PBE0-D3(BJ) on r2SCAN+rVV10 geometries predicts that the reaction Si-O + HCl → Si-Cl + H-O of one molecule with one Si-O bond in SiO$_{2}$ (amorphous, Si:OH = 6:1, model formula Si$_{36}$O$_{75}$H$_{6}$) (site selected as typical, Si–O distance 1.64 Å, first shell of 4 O for the attacked Si and 2 Si for the leaving O, Si–O–Si = 132°) (remark: not checked against measurements; the glass is a bond-switching model; includes a lasting rearrangement of the glass) has a pre-reaction complex (PRC) formation energy from the free gas molecule and the empty glass host of -0.24 eV.
r2SCAN meta-GGA gives ZrCu (P21/m) (r2SCAN structure, axes a < b < c) (remark: the lattice has imaginary phonons at 295 K in one or more functionals) a ⟨v$_{F}$⟩ of 2.86 ×10⁵ m/s.
RPBE//rev-vdW-DF2 gives the reaction Ti(N(CH3)2)2* + H* → Ti(N(CH3)2)* + HN(CH3)2* on Si/Ti-terminated C54-TiSi2(131) (axes a < b < c) (remark: the saddle has no imaginary mode on a rigid slab; the surface itself rearranges; the saddle is only one stage's, and another may be higher; DFT didn't follow the whole path) a barrier height from the separately adsorbed reactants of 1.36 eV.
RPBE predicts that an ordered substitutional alloy with Ti occupying 1/16 of the Si sites in silicon (Fd$\bar{3}$m) (cell formula Si$_{15}$Ti, SG F$\bar{4}$3m, charge 0, tensile axis [111], other σ$_{ij}$ = 0) (remark: not checked against measurements; earlier instabilities weren't tested) has an ideal tensile strength (first maximum of the true stress) of 15.5 GPa, an engineering tensile strain at peak stress of 17.5 % and a change in ideal tensile strength relative to the pure host of -15.8 %.
r2SCAN meta-GGA gives Cl substituting for Al at the RuAl(110)/Ta-terminated WC-type TaN(0001) coincidence interface (solute on the most open Al site, one per 1.51 nm², 6:10 cell match, 24.7° rotation, TaN strain 1.6% and -0.5%) (remark: not checked against measurements; an idealized interface, with no sites tried inside the TaN) a bulk-to-segregation-site energy difference for the solute, substitutional in bulk RuAl as reference (negative = exothermic segregation) of -0.58 eV.
rev-vdW-DF2 predicts that Al(C2H5)Cl2* → AlCl2* + C2H5* on Al/Co-terminated CoAl(110) (remark: this method missed its lab check) has a forward barrier E$_{a}$,fwd, referenced to the adsorbed reactant of 0.46 eV and an E$_{TS}$ − E(gas-phase reactant) of -1.40 eV.
HSE06 on r2SCAN geometries gives a Ga atom (neighbours O at 1.89, 1.90 and 1.91 Å; nearest metal Zn at 2.99 Å; 1.64 Å from the defect) with the most spin in its sphere at an O vacancy (charge +1; the missing O was bonded to 1 In, 1 Ga and 2 Zn; nearest metals Ga at 1.6 Å, Zn at 1.9 Å, Zn at 2.3 Å, In at 2.7 Å and Ga at 3.5 Å) in a-In–Ga–Zn–O with cation ratio In:Ga:Zn = 1:3:2 (remark: not checked against measurements; a learned potential made the glass; this method's Ga and In couplings were 30 to 70% too small in two measured radicals; the isotropic part lacks core polarization; this form is never the stable one in HSE06) an isotropic component of the ⁶⁹Ga hyperfine coupling tensor of 2812 MHz, a ⁶⁹Ga principal HFCC (smallest in magnitude) of 2732 MHz, a principal ⁶⁹Ga hyperfine coupling constant of intermediate magnitude of 2736 MHz and a principal ⁶⁹Ga HFCC (largest in magnitude) of 2967 MHz.
transition-state theory on rev-vdW-DF2//r2SCAN+rVV10 predicts that the reaction O-H* + Hf(NMe2)4 → O-Hf(NMe2)3* + HNMe2 (Hf(NMe2)4 = tetrakis(dimethylamido)hafnium) at a full inhibitor layer of (dimethylamino)trimethylsilane (bound by SiMe3(NMe2) + H* → SiC3H9* + C2H7N; 2.0 per nm²), less one molecule per cell, on β-Si$_{3}$N$_{4}$(0001) with surface group densities of 6.0 nm⁻² (OH) and 6.0 nm⁻² (NH) (at a gas pressure of 10 Pa, in a 1.50 nm² simulation cell) (remark: not checked against measurements; from a constrained structure, not a true saddle; the slab has a lower form; with estimated vibrations) has an Arrhenius activation energy of the reaction from the adsorbed state at 250 °C of 0.07 eV, a log10 of the surface reaction rate constant relative to the adsorbed state, k in s⁻¹, T = 250 °C of 12.4, a log10(k$_{rev}$/s⁻¹) at 250 °C of 5.6 and a log10 of the reaction probability per impingement at T = 250 °C of 0.0.
r2SCAN meta-GGA predicts that an O atom (bonded to 1 In and 3 Ga at 1.90 to 2.42 Å) in low-density amorphous InGaZnO$_{4}$ (4.75 g/cm³) (quenched sample no. 7, free of defects) (remark: such values missed their lab check; a learned potential made the glass) has a nuclear quadrupole coupling constant C_Q of ¹⁷O of 3.35 MHz and a η$_{Q}$ of 0.32.
rev-vdW-DF2 predicts that the dissociation of adsorbed BH$_{3}$ into adsorbed BH$_{2}$ and H on Mo(110) (remark: not checked against measurements) has a surface reaction energy ΔE, each adsorbate in its own cell of -0.20 eV.
transition-state theory on ωB97M-V//r2SCAN+rVV10 predicts that (cyclopentadienyl)tris(dimethylamido)hafnium adsorbed on a full inhibitor layer of butylamine (bound by BuNH2 + OH* → C4H10N* + H2O; 4.2 per nm²), less one molecule per cell, on amorphous HfO2 with 6.7 OH per nm² (1.19 nm² cell) (remark: not checked against measurements; one patch of a glass that a learned potential made; with estimated vibrations) has a k$_{B}$ T² d ln k$_{des}$/dT for molecular desorption at 250 °C of 0.82 eV, a log10 k$_{des}$ (k$_{des}$ in s⁻¹) for desorption of the intact molecule at 150 °C of 9.3, a log10 k$_{des}$ (k$_{des}$ in s⁻¹) for desorption of the intact molecule at 250 °C of 11.2 and a log10 k$_{des}$ (k$_{des}$ in s⁻¹) for desorption of the intact molecule at 350 °C of 12.4.
HSE06//r2SCAN+rVV10 predicts that the reaction HF(g) → HF(surface, split or whole) on α-Al$_{2}$O$_{3}$(0001) following HF adsorption on the bare surface to θ = 0.7 nm⁻² (simulation cell with a 1.37 nm² cross-section parallel to the surface) (remark: not checked against measurements) has an average reaction energy from zero to this coverage of -2.26 eV.
r2SCAN meta-GGA predicts that molybdenum disilicide (I4/mmm) (C11b-type structure, compressive loading in the [001] direction, uniaxial stress state) (remark: past the first instability in r2SCAN) has a relative volume change at 30% compressive strain of -13.3 %.
a collision-limit estimate on ωB97M-V//PBE0-D3(BJ) predicts that the gas-phase reaction B(SiCl3)Cl2 → BCl2 + SiCl3 (remark: not checked against measurements) has a log10 of an upper bound on the high-pressure rate constant in s⁻¹ at 200 °C of -22.5, a log10 of an upper bound on the high-pressure rate constant in s⁻¹ at 300 °C of -15.3 and a log10 of an upper bound on the high-pressure rate constant in s⁻¹ at 400 °C of -10.3.
PBEsol on r2SCAN geometries predicts that Ru interstitial in a-HfSiO$_{4}$ (charge state 0, averaged over cells) (remark: not checked against measurements; a learned potential made the glass; an electronic state is unsure) has a barrier for 10 Å migration out of its deepest site of 1.83 eV.
PBE0-D3(BJ) predicts that gaseous P(NMe2)2 has a d(P-N), centre to ligand of 1.698 angstrom, an intrinsic atomic orbital charge on the central P of 0.49 e and a Bader charge of the central P atom of 1.34 e.
r2SCAN meta-GGA gives an O atom (bonded to 2 In and 2 Zn; 3.22 Å from the defect) at an O vacancy (charge 0; the missing O was bonded to 2 In and 1 Zn; nearest metals Zn at 1.7 Å, In at 1.9 Å, In at 2.1 Å, In at 3.3 Å and Zn at 3.5 Å) in a-In–Ga–Zn–O with cation ratio In:Ga:Zn = 2:1:3 (remark: such values missed their lab check; a learned potential made the glass; it may ionize in a larger cell) a nuclear quadrupole coupling constant C_Q of ¹⁷O of -1.83 MHz and a η$_{Q}$ of 0.60.
r2SCAN+rVV10 on r2SCAN geometries gives the recoil ejection of O from the surface of O/W(110) at a coverage of 7.1 atoms/nm² (outermost O atom with 3 O-W bonds to the surface, recoil along the outward surface normal, 0.85 nm² cell, 0 K) (remark: the same calculation in r2SCAN missed its lab check on differences between elements' cohesive energies) an energy cost of removing a neutral oxygen atom with all atomic positions fixed of 7.47 eV.
LAK on r2SCAN geometries gives GaN (P63mc) with Ge on 6.25% of the N sites (2.7×10²¹ cm⁻³) (periodic array of neutral dopants, at the undoped r2SCAN lattice, no spin-orbit coupling) (remark: not checked against measurements; the valence band edge is ill-defined) a calculated mean energy of the majority-spin Ge p level in the gap (above the valence band edge) of 0.86 eV, a calculated bottom of the majority-spin Ge p level in the gap (above the valence band edge) of -0.48 eV, a calculated top of the majority-spin Ge p level in the gap (above the valence band edge) of 1.93 eV, an electron filling of the majority-spin germanium p level in the bandgap of 92 % and a share on Ge of the majority-spin Ge p level in the gap of 31 %.
r2SCAN meta-GGA predicts that the C vacancy at the Si core of the Lomer edge dislocation in silicon carbide (F$\bar{4}$3m) (Burgers vector 1/2⟨110⟩, line along ⟨110⟩, glide plane (001), core structure: 5/7 ring, one defect per 12.3 Å of line) (remark: this method missed its lab check in Si; the crystal between the cell's cores is strongly sheared) has a segregation energy to the dislocation with E$_{F}$ at VBM + 0.34 eV, sign chosen so that positive means attraction of 1.51 eV and a segregation energy to the dislocation with E$_{F}$ at VBM + 1.66 eV, sign chosen so that positive means attraction of 2.31 eV.
RPBE on rescaled r2SCAN geometries gives interstitial H (H$_{i}$) diffusion in Al$_{3}$Ni$_{2}$ (P$\bar{3}$m1) (remark: not checked against measurements) a diffusion barrier in the (001) plane without zero-point correction of 0.58 eV and an activation energy for migration in the (001) plane including r2SCAN zero-point energy of 0.55 eV.
r2SCAN+rVV10 predicts that the reaction Ti-O + H2O → Ti-OH + H-O of one molecule with one Ti-O bond in glassy TiSi$_{2}$O$_{6}$ (averaged over 3 representative bonds) (remark: this method missed its lab check on reaction energies; a learned potential made the glass; the search is unsure in glasses with a metal; at some sites the attacked bond doesn't fully break) has an energy of the product minus that of the free molecule plus the empty glass of -0.04 eV.
r2SCAN+rVV10 gives one CO molecule in phosphosilicate glass (PSG) with P:Si = 1:8 (Si$_{32}$P$_{4}$O$_{74}$ model) (at the TS, bottleneck of one cell, d(center–nearest atom) = 2.24 Å in the unperturbed host, guest–host d$_{min}$ = 2.58 Å for C···O) (remark: the glass is a bond-switching model; what the saddle joins is unconfirmed; the top is approximate, as no saddle converged) a highest harmonic vibrational wavenumber of the guest in the rigid glass of 2140 cm^-1, a 2nd highest harmonic normal-mode frequency of the gas species with the glass network fixed of 270 cm^-1, an ω$_{harm}$ of the guest (3rd highest mode, fixed host) of 260 cm^-1, an ω$_{harm}$ of the guest (4th highest mode, fixed host) of 240 cm^-1 and an ω$_{harm}$ of the guest (5th highest mode, fixed host) of 190 cm^-1.
PBEsol on r2SCAN geometries predicts that Al on Cu's site at the top of the slip by 1/6[11-2] on (111) in Cu (Fm-3m) (remark: not checked against measurements) has an E$_{seg}$ at the site nearest the fault plane, negative for binding of -0.042 eV.
r2SCAN + transition-state theory with a kT/h prefactor gives a threefold-coordinated In atom (two P neighbors, one O neighbor, one dangling bond) near the Al$_{2}$O$_{3}$/In-terminated InP(001) interface (0.5 Å into the InP from interface 1, the upper cation-terminated (001) face of InP against Al2O3, total charge +1, reaction: In-H + H in a bond of the channel → bare In + H2) (remark: one path at one site in one model; the bonds that change differ from those named; an end point may not be fully relaxed; not checked against measurements) a zero-point-corrected log10 of the reverse reaction rate in s⁻¹ at 125 °C of -0.1 and a zero-point-corrected log10 of the reverse reaction rate in s⁻¹ at 400 °C of 5.4.
binary-encounter-Bethe (BEB) theory on Hartree-Fock orbitals with an ωB97M-V threshold predicts that gaseous SiH2(PMe3) (name: dihydrido(trimethylphosphine)silicon) (remark: not checked against measurements) has a peak electron-impact TICS of 16.8 Å² and a peak position of the electron-impact ionization cross section of 64 eV.
HSE06 (partly with r2SCAN force constants) + T-matrix and Boltzmann transport predicts that Au$_{C}$ in cubic diamond (carbon) (charge q = 0, 2S = 3, n$_{def}$ = 1×10²⁰ cm⁻³, T = 300 K, BTE-RTA) (remark: the same calculation in r2SCAN missed its lab check; leaves out scattering by the defect's spin or reorientation; from a small supercell, whose images affect the defect strongly) has a frequency below which phonons contribute 50% of κ$_{L}$ of 13 THz and a MFP below which phonons contribute 50% of the lattice thermal conductivity of 160 nm.
ωB97M-V//PBE0-D3(BJ) predicts that gaseous ZrCl2 (remark: a ground state's spin is unsure) has an electronic ground-state spin multiplicity of 3.
harmonic transition-state theory on optB88-vdW//rev-vdW-DF2 predicts that the dissociation of adsorbed N$_{2}$H$_{4}$ into adsorbed NH$_{2}$NH and H on Ru(10$\bar{1}$1) (remark: the same calculation in rev-vdW-DF2 missed its lab check on barriers) has a lg(k$_{fwd}$/s⁻¹) at 200 °C of 6.6, a lg(k$_{fwd}$/s⁻¹) at 300 °C of 7.8, a lg(k$_{fwd}$/s⁻¹) at 400 °C of 8.5, a log10 k$_{b}$ (s⁻¹ per site, unit coverages) at 300 °C of 0.0 and a log10 of the reaction probability per gas-surface collision at 300 °C of 0.0.
RPBE//rev-vdW-DF2 gives the surface reaction CCHCHCHCHC(ads) + O(ads) → CCHCHCHCC(ads) + OH(ads) on Ir(111) a barrier height from the separately adsorbed reactants of 1.64 eV.
optB88-vdW//rev-vdW-DF2 predicts that CH2CCHCCH adsorbed on Ni/Si-terminated NiSi(111) (remark: the same calculation in rev-vdW-DF2 missed its lab check) has an E$_{ad}$ (negative = bound) of -4.26 eV and an energy of formation from CH$_{4}$(g) and H$_{2}$(g) of 4.97 eV.
r2SCAN meta-GGA gives an O atom (bonded to 1 In and 3 Zn; to 1 In and 2 Zn without the defect; 2.84 Å from the defect) at an O vacancy holding two H (charge +2; as one H on metal and a hydroxyl; the missing O was bonded to 1 In and 3 Zn; nearest metals Zn at 2.0 Å, Zn at 2.3 Å, Zn at 2.4 Å, In at 2.4 Å and Zn at 3.2 Å) in amorphous In-Zn oxide (In:Zn = 1:3) (remark: not checked against measurements; a learned potential made the glass; without the cell's charged background, about 0.2 eV higher per unit of positive charge; with the core hole its sign may differ) an initial-state O 1s core-level shift (CLS) from the mean O binding energy in the defect-free film of 0.27 eV and a change in the atom's initial-state O 1s binding energy on introducing the defect of 0.76 eV.